Computed values

HSE run on ordered KZn1.5Cd2.5PAs2 in #42 finished: formation energy per atom = -0.29 eV atom⁻¹
vdW-DF run on SbGa3P4 in #156 (remark: doubtful: it includes the strain energy of another functional's geometry) finished: formation energy per atom = -0.13 eV atom⁻¹
PET-OMat-S (machine-learned potential) run on TiV2CrN4 in #160 finished: formation energy per atom = -1.07 eV atom⁻¹
DFT-LDA run on PbWF6 in #87 (remark: doubtful: it includes the strain energy of another functional's geometry) finished: formation energy per atom = -2.41 eV atom⁻¹